Simulation summary

[PET-OMAD-S (machine-learned potential)] Sn3Ge (P-4m2), -1.6% biaxial strain in the (001) plane: wavenumber of the lowest-lying optical phonon at the Brillouin zone centre (negative if imaginary) = 37.24 cm^-1
[r2SCAN meta-GGA] antifluorite Mg₂Sn (No. 225), +4.5% shear strain between [001] and [110]: wavenumber of the lowest-lying optical phonon at the Brillouin zone centre (negative if imaginary) = 180.3 cm^-1
[r2SCAN meta-GGA] tetragonal Al₄P₃As (No. 115): wavenumber of the lowest-lying optical phonon at the Brillouin zone centre (negative if imaginary) = 103.4 cm^-1
[DFT-LDA] orthorhombic GeSiO₄ (No. 65), +3% biaxial strain in the (001) plane: wavenumber of the lowest-lying optical phonon at the Brillouin zone centre (negative if imaginary) = 192.1 cm^-1, direction-averaged optical dielectric constant = 3.909
[PET-MAD-S 1.6 (machine-learned potential)] monoclinic Hf₃Zr₃CN₅ (No. 8): wavenumber of the lowest-lying optical phonon at the Brillouin zone centre (negative if imaginary) = 128.4 cm^-1
[PBE+D3(BJ)] trigonal InGa₃Se₂S₂ (No. 156), +1.5% uniaxial strain along [1-100]: wavenumber of the lowest-lying optical phonon at the Brillouin zone centre (negative if imaginary) = 19.57 cm^-1
[DFT (PBEsol)] InS, 2D sheet, +3% uniaxial strain along a shortest lattice vector: wavenumber of the lowest-lying optical phonon at the Brillouin zone centre (negative if imaginary) = 42.47 cm^-1
[DFT (PBE)] rhombohedral HfZrC₂ (No. 166), +2% biaxial strain in the (0001) plane: wavenumber of the lowest-lying optical phonon at the Brillouin zone centre (negative if imaginary) = 151.4 cm^-1
[DFT (PBEsol)] rhombohedral MgInGaO₄ (No. 160), on the lattice of CdInGaO4: wavenumber of the lowest-lying optical phonon at the Brillouin zone centre (negative if imaginary) = 92.50 cm^-1
[SevenNet-0+D3(BJ) (machine-learned potential)] rhombohedral ZrRuN₂ (No. 166), -3% uniaxial strain along [11-20]: wavenumber of the lowest-lying optical phonon at the Brillouin zone centre (negative if imaginary) = -167.4 cm^-1
[DFT-LDA] Ge3Si (P-4m2), -1% biaxial strain in the (100) plane: wavenumber of the lowest-lying optical phonon at the Brillouin zone centre (negative if imaginary) = 86.04 cm^-1
[DFT (PBE)] orthorhombic YScGaN₃ (No. 44): wavenumber of the lowest-lying optical phonon at the Brillouin zone centre (negative if imaginary) = -230.4 cm^-1
[DFT (PBE)] cubic Li₂S, +1.2% biaxial strain in the (110) plane: wavenumber of the lowest-lying optical phonon at the Brillouin zone centre (negative if imaginary) = 300.3 cm^-1, direction-averaged optical dielectric constant = 3.874
[vdW-DF-C09] CuAu-I ordered InGaAs₂ (No. 115), +1.5% biaxial strain in the (001) plane: wavenumber of the lowest-lying optical phonon at the Brillouin zone centre (negative if imaginary) = 61.38 cm^-1
[DFT (PBEsol)] trigonal Cd₃SeTe₂ (No. 164): wavenumber of the lowest-lying optical phonon at the Brillouin zone centre (negative if imaginary) = 23.05 cm^-1
[EAM (force field)] trigonal Co₅Ag₆Au (No. 156): wavenumber of the lowest-lying optical phonon at the Brillouin zone centre (negative if imaginary) = 22.85 cm^-1
[r2SCAN meta-GGA] K2PtCl6-type Rb₂HfCl₆: wavenumber of the lowest-lying optical phonon at the Brillouin zone centre (negative if imaginary) = 18.97 cm^-1
[DFT (PBE)] AlB2-type HfB₂, +3% uniaxial strain along [0001]: wavenumber of the lowest-lying optical phonon at the Brillouin zone centre (negative if imaginary) = 416.1 cm^-1
[PET-OMAD-S (machine-learned potential)] Y2Sc2AlN5 (C2/m): wavenumber of the lowest-lying optical phonon at the Brillouin zone centre (negative if imaginary) = -53.66 cm^-1
[MACE-MPA-0 (machine-learned potential)] tetragonal In₂AlAs₃ (No. 119), -3% uniaxial strain along [110], other dimensions held: wavenumber of the lowest-lying optical phonon at the Brillouin zone centre (negative if imaginary) = 53.18 cm^-1
[DFT (PBE)] trigonal Sc₂InN₃ (No. 164), +2.4% biaxial strain in the (0001) plane: wavenumber of the lowest-lying optical phonon at the Brillouin zone centre (negative if imaginary) = 106.7 cm^-1
[SevenNet-0 (machine-learned potential)] cubic Pt₃Al₇ (No. 229): wavenumber of the lowest-lying optical phonon at the Brillouin zone centre (negative if imaginary) = 42.44 cm^-1
[DFT (PBEsol)] hexagonal ThCo₂H₂ (No. 191): wavenumber of the lowest-lying optical phonon at the Brillouin zone centre (negative if imaginary) = 130.3 cm^-1
[PET-MAD-S 1.6 (machine-learned potential)] Li2GeMoS6 (R-3): wavenumber of the lowest-lying optical phonon at the Brillouin zone centre (negative if imaginary) = -122.5 cm^-1
[PBE+D3] orthorhombic Mg₃PAs (No. 25): wavenumber of the lowest-lying optical phonon at the Brillouin zone centre (negative if imaginary) = 107.1 cm^-1
[MACE-MPA-0 (machine-learned potential)] hexagonal La₂LuAlO₆ (No. 187): wavenumber of the lowest-lying optical phonon at the Brillouin zone centre (negative if imaginary) = -173.3 cm^-1
[PET-OMAD-S (machine-learned potential)] AlI3, sheet: wavenumber of the lowest-lying optical phonon at the Brillouin zone centre (negative if imaginary) = 46.77 cm^-1
[DFT (PBEsol)] InAlNAs (Pmm2): wavenumber of the lowest-lying optical phonon at the Brillouin zone centre (negative if imaginary) = 109.7 cm^-1
[vdW-DF-C09] 1T-NbTe₂ (No. 164): wavenumber of the lowest-lying optical phonon at the Brillouin zone centre (negative if imaginary) = 113.5 cm^-1
[PET-OMat-S (machine-learned potential)] ZnSnPAs (Pmm2), -0.5% uniaxial strain along [010]: wavenumber of the lowest-lying optical phonon at the Brillouin zone centre (negative if imaginary) = 67.59 cm^-1
[RPBE] wurtzite InN (P63mc): wavenumber of the lowest-lying optical phonon at the Brillouin zone centre (negative if imaginary) = 84.21 cm^-1
[PET-OMat-S+D3(BJ) (machine-learned potential)] rhombohedral BaTiO₃ (No. 160), -2.4% biaxial strain in the (0001) plane: wavenumber of the lowest-lying optical phonon at the Brillouin zone centre (negative if imaginary) = 166.9 cm^-1